Within rev-vdW-DF2, CH2CHCCH2 adsorbed on Rh(211) with an O precoverage of 5.6 nm⁻² (A = 1.07 nm²) (remark: this method missed its lab check on clean surfaces; the layer rearranges into a higher form than its reference, and a lower one may exist; the search may have missed a lower arrangement of the layer) is found to have a formation energy (against CH4(g) and H2(g)) of 3.48 eV and a change in adsorption energy from the clean surface (positive if weaker) of 0.56 eV.
Within HSE06, interstitial hydrogen in amorphous tin zinc oxide (Sn:Zn = 2:1) (site-averaged, E_F at the CBM, relative to ½H2) (remark: a learned potential made the glass; not checked against measurements) is found to have a formation energy (charge +1) of -0.97 eV and a formation energy (charge -1, counting only the hydride at -1) of 1.47 eV.
Ta(CH3OH)(CH3O)3(NH) adsorbed on (10-11)-oriented ε-TaN terminated by nitrogen atoms was studied in optB88-vdW//rev-vdW-DF2 (remark: the same calculation in rev-vdW-DF2 missed its lab check), where its formation energy (against Ta(s), CH4(g), H2O(g), NH3(g) and H2(g)) equals -3.41 eV.
HCO* on CO-precovered Mo(321), 9.0 CO nm⁻² (A = 1.11 nm²) was studied in r²SCAN+rVV10//rev-vdW-DF2 (remark: the same calculation in rev-vdW-DF2 missed its lab check on clean surfaces; the layer rearranges into a higher form than its reference, and a lower one may exist; the layer has a lower arrangement that the search missed; the search may have missed a lower arrangement of the layer), where its formation energy (against CH4(g), H2O(g) and H2(g)) equals 0.86 eV and its change in adsorption energy from the clean surface (positive if weaker) equals 0.64 eV.
Within r2SCAN, interstitial O near the interface of amorphous HfO2 on amorphous InGaZnO4 (5.5 Å into the amorphous HfO2 from interface 2, bonded to 2 Hf + 1 O at charge +2, bonded to 3 Hf at charge -2, Fermi level at the VBM of amorphous InGaZnO4, against O2 molecules) (remark: one site in one model; not converged with the cell's size; not checked against measurements) is found to have a formation energy (charge -2) of 2.97 eV.
Within rev-vdW-DF2, Al(N(CH3)2)(CH3) adsorbed on the aluminum-terminated (110) face of D0₂₃-type ZrAl3 (remark: this method missed its lab check) is found to have a formation energy (against Al(s), CH4(g), NH3(g) and H2(g)) of 0.48 eV.
Within r2SCAN, H interstitial near the o-Hf0.5Zr0.5O2(100)/a-Al2O3 interface (0.1 Å into the amorphous Al2O3 from interface 1, bonded to 1 O at charge +1, bonded to 2 Al at charge -1, Fermi level at the VBM of orthorhombic Hf0.5Zr0.5O2, against H2 molecules) (remark: one site in one model; its depth differs with its charge; not checked against measurements) is found to have a formation energy (charge -1) of 4.14 eV.
HCOO* on CH3-precovered Ru(0001), 5.9 CH3 nm⁻² (A = 1.02 nm²) was studied in rev-vdW-DF2 (remark: this method missed its lab check on clean surfaces), where its formation energy (against H2O(g), CH4(g) and H2(g)) equals 0.50 eV and its change in adsorption energy from the clean surface (positive if weaker) equals -0.18 eV.
CHCN adsorbed on Al/Cu-terminated η2-CuAl(001) (axes b < c < a) was studied in optB88-vdW//rev-vdW-DF2 (remark: the same calculation in rev-vdW-DF2 missed its lab check), where its formation energy (against CH4(g), NH3(g) and H2(g)) equals 2.36 eV.
RhCl adsorbed on silicon-terminated RhSi(011) with the MnP structure (lattice axes b < a < c) and a precoverage of 3.8 Cl per nm² (A = 1.58 nm²) was studied in RPBE//rev-vdW-DF2 (remark: the same calculation in rev-vdW-DF2 missed its lab check on clean surfaces), where its formation energy (against Rh(s), HCl(g) and H2(g)) equals -0.34 eV.
interstitial oxygen near the interface of SiO2 on Si3N4 (0.5 Å into the amorphous SiO2 from interface 2, bonded to 2 Si at charge +2, bonded to 2 Si at charge -2, Fermi level at the VBM of amorphous Si3N4, against O2 molecules) was studied in r2SCAN (remark: one site in one model; includes a wider rearrangement of the stack; not checked against measurements), where its formation energy (charge +1) equals -0.37 eV and its formation energy (charge 0) equals 0.23 eV.
CHNH2 adsorbed on the Al-terminated NiAl(100) surface was studied in optB88-vdW//rev-vdW-DF2 (remark: the same calculation in rev-vdW-DF2 missed its lab check), where its formation energy (against CH4(g), NH3(g) and H2(g)) equals 0.17 eV.
interstitial O near the interface of amorphous Al2O3 on amorphous SiO2 (0.7 Å into the amorphous SiO2 from interface 2, bonded to 1 Al + 1 Si at charge +1, bonded to 1 Al + 1 Si at charge -2, Fermi level at the VBM of amorphous Al2O3, against O2 molecules) was studied in HSE06 (remark: one site in one model; the defect moves or rebonds away from this site; not checked against measurements), where its formation energy (charge +1) equals 0.91 eV.
Within r2SCAN, V_O near the a-ZrO2/a-SiO2 interface (d = 2.0 Å into a-ZrO2 from interface 2, 3 Zr nearest neighbors, E_F − E_V(a-ZrO2) = 0, O2-molecule chemical potential) (remark: one site in one model; a lower structure may be missing; not checked against measurements) is found to have a formation energy (charge +2) of -1.82 eV.
Ni-terminated δ-Ni2Si(100) (axes b < a < c) precovered with 7.6 CH3 per nm² with adsorbed atomic H (A = 1.05 nm²) was studied in optB88-vdW//rev-vdW-DF2 (remark: the same calculation in rev-vdW-DF2 missed its lab check on clean surfaces; the search may have missed a lower arrangement of the layer), where its formation energy (against H2(g)) equals 0.02 eV and its change in adsorption energy from the clean surface (positive if weaker) equals 0.23 eV.
a Si vacancy near the interface of pseudomorphic Si0.5Ge0.5 on Si(001) (7.5 Å into the Si from interface 1, at a site bonded to 4 Si, Fermi level at the VBM of Si0.5Ge0.5, against Si) was studied in HISS (remark: one site in one model; not checked against measurements), where its formation energy (charge +2) equals 5.25 eV, its formation energy (charge +1) equals 4.91 eV, its formation energy (charge 0) equals 4.84 eV, its formation energy (charge -1) equals 5.18 eV and its formation energy (charge -2) equals 5.85 eV.
Within HISS, near-interfacial O_i defect in an a-HfO2/a-Al2O3 stack (0.3 Å into the amorphous Al2O3 from interface 2, bonded to 2 Al + 1 Hf at charge 0, bonded to 2 Al + 1 Hf at charge -2, Fermi level at the VBM of amorphous HfO2, against O2 molecules) (remark: one site in one model; not checked against measurements) is found to have a formation energy (charge 0) of 0.28 eV and a formation energy (charge -1) of 3.48 eV.
SiHI2 adsorbed on Si-terminated Mo3Si(110) precovered with 5.9 O per nm² (1.35 nm² cell) was studied in RPBE//rev-vdW-DF2 (remark: the same calculation in rev-vdW-DF2 missed its lab check on clean surfaces; the layer rearranges into a higher form than its reference, and a lower one may exist), where its formation energy (against HI(g), SiH4(g) and H2(g)) equals -1.69 eV.
Within HISS, a Mo vacancy (V_Mo) close to the interface between amorphous HfO2 and the underlying monolayer MoS2 (3.0 Å into the monolayer MoS2 from interface 1, at a site bonded to 6 S, Fermi level at the VBM of monolayer MoS2, against bcc Mo) (remark: one site in one model; the carrier is trapped on other atoms nearby; not converged with the cell's size; a hybrid's energy for a metal is a doubtful reference; not checked against measurements) is found to have a formation energy (charge -2) of 10.28 eV and a formation energy (charge -3) of 12.47 eV.
Within HISS, Mo at the Si site near the interface of a-SiO2 on ML MoS2 (6.9 Å into the amorphous SiO2 from interface 2, at a site bonded to 4 O, Fermi level at the VBM of monolayer MoS2, against bcc Mo and Si) (remark: one site in one model; includes a wider rearrangement of the stack; a hybrid's energy for a metal is a doubtful reference; not checked against measurements) is found to have a formation energy (charge -1) of 8.77 eV.
nitrogen substituting for oxygen in amorphous gallium zinc oxide with Ga:Zn = 5:1 (O site originally coordinated by three Ga at 1.84, 1.86 and 2.01 Å, Fermi level at the CBM, relative to ½N2 and ½O2) was studied in HISS (remark: a learned potential made the glass; not checked against measurements, and a related check on crystals missed; a single hole may be bound too weakly; one site in one model; may include the glass's own relaxation), where its formation energy (charge 0) equals 4.51 eV.
Within rev-vdW-DF2, CCCH(O)O adsorbed on the Ir (100) facet (remark: this method missed its lab check) is found to have a formation energy (against CH4(g), H2O(g) and H2(g)) of 4.75 eV.
Within r²SCAN+rVV10//rev-vdW-DF2, SiH2I adsorbed on Si-terminated tetragonal MoSi2(112) precovered with 3.6 (Cp) per nm² (A = 1.65 nm²) (remark: the same calculation in rev-vdW-DF2 missed its lab check on clean surfaces; the layer rearranges into a higher form than its reference, and a lower one may exist; the search may have missed a lower arrangement of the layer) is found to have a formation energy (against SiH4(g), HI(g) and H2(g)) of -0.76 eV.
Within HISS, a vacant O site near the amorphous Al2O3/monolayer WSe2 interface (in a-Al2O3, 4.3 Å from interface 2, site bonded to 3 Al, E_F at the monolayer WSe2 VBM, referenced to molecular O2) (remark: one site in one model; includes a wider rearrangement of the stack; the defect moves or rebonds away from this site; not converged with the cell's size; a lower structure may be missing; not checked against measurements) is found to have a formation energy (charge +2) of 1.82 eV.